Computed values

ordered Hf0.5Zr0.5O2 (Pc, No. 7), W_Hf, polar orthorhombic phase, Hf and Zr in alternate (001) planes, charge -2, spin 1, about C1 symmetry, nucleus: Hf with 7 O at 2.06 to 2.24 Å, 3.29 Å from the atom with the most spin / HSE06 (remark: hardly checked against measurements for such a metal; this charge is never the stable one; the isotropic part lacks core polarization) / principal component of A(¹⁷⁷Hf) with the smallest absolute value: 2.44 MHz / ¹⁷⁷Hf A-tensor eigenvalue of intermediate magnitude: 2.88 MHz / ¹⁷⁷Hf A-tensor eigenvalue of largest magnitude: 3.69 MHz
polar orthorhombic HfO2 (Pca21, No. 29), nearest-neighbor O_i–Si_Hf pair, charge +1, spin 1/2, about C1 symmetry, nucleus: Hf with 8 O at 2.03 to 2.87 Å, 2.87 Å from the atom with the most spin / HSE06 (remark: the electron may be partly the host's own; the isotropic part lacks core polarization) / principal component of A(¹⁷⁷Hf) with the smallest absolute value: -1.52 MHz / ¹⁷⁷Hf A-tensor eigenvalue of intermediate magnitude: 1.54 MHz / ¹⁷⁷Hf A-tensor eigenvalue of largest magnitude: -1.64 MHz
cubic Y2O3 (Ia-3, No. 206), nearest-neighbor V_O–Hf_Y pair, charge 0, spin 1/2, on the Y site with 6 O at a mean 2.28 Å, about C1 symmetry, nucleus: Hf with 5 O at 2.06 to 2.23 Å, part of the defect, 4.1 Å from the atom with the most spin / HSE06 (remark: hardly checked against measurements for such a metal; the isotropic part lacks core polarization) / principal component of A(¹⁷⁷Hf) with the smallest absolute value: 49.1 MHz / ¹⁷⁷Hf A-tensor eigenvalue of intermediate magnitude: 51.8 MHz / ¹⁷⁷Hf A-tensor eigenvalue of largest magnitude: 56.0 MHz
β-Ga2O3 (C2/m), Hf on Ga's site next to interstitial O, charge 0, spin 1/2, on the Ga site with 6 O at a mean 2.00 Å, about C1 symmetry, nucleus: Hf with 7 O at 2.04 to 2.22 Å, part of the defect, 2.08 Å from the atom with the most spin / HSE06 (remark: this charge is never the stable one; the isotropic part lacks core polarization) / principal component of A(¹⁷⁷Hf) with the smallest absolute value: -26.9 MHz / ¹⁷⁷Hf A-tensor eigenvalue of intermediate magnitude: -28.1 MHz / ¹⁷⁷Hf A-tensor eigenvalue of largest magnitude: -29.7 MHz
zircon-type HfSiO4, Co_Hf, charge -1, spin 2, about C2v symmetry, nucleus: Hf with 8 O at 2.10 to 2.28 Å, 3.49 Å from the atom with the most spin, mean of 2 alike / HSE06 (remark: hardly checked against measurements for such a metal; the isotropic part lacks core polarization) / principal component of A(¹⁷⁷Hf) with the smallest absolute value: -1.18 MHz / ¹⁷⁷Hf A-tensor eigenvalue of intermediate magnitude: -1.27 MHz / ¹⁷⁷Hf A-tensor eigenvalue of largest magnitude: -1.49 MHz
hexagonal La2O3, nearest-neighbor Hf_La–Hf_La pair, charge -1, spin 1/2, about C1 symmetry, nucleus: Hf with 5 O at 2.05 to 2.16 Å, part of the defect, 7.63 Å from the atom with the most spin / HSE06 (remark: this charge is never the stable one; the cell is far too small for this state; the isotropic part lacks core polarization) / principal component of A(¹⁷⁷Hf) with the smallest absolute value: 4.25 MHz / ¹⁷⁷Hf A-tensor eigenvalue of intermediate magnitude: 4.29 MHz / ¹⁷⁷Hf A-tensor eigenvalue of largest magnitude: 4.41 MHz
bixbyite In2O3 (Ia-3, No. 206), nearest-neighbor F_i–Hf_In pair, charge +1, spin 1/2, on the In site with 6 O at a mean 2.19 Å, about C1 symmetry, nucleus: Hf with 1 F at 2.07 Å and 6 O at 2.07 to 2.17 Å, part of the defect, 2.12 Å from the atom with the most spin / HSE06 (remark: a lower, rearranged state exists; the isotropic part lacks core polarization) / principal component of A(¹⁷⁷Hf) with the smallest absolute value: -14.5 MHz / ¹⁷⁷Hf A-tensor eigenvalue of intermediate magnitude: -15.9 MHz / ¹⁷⁷Hf A-tensor eigenvalue of largest magnitude: -16.0 MHz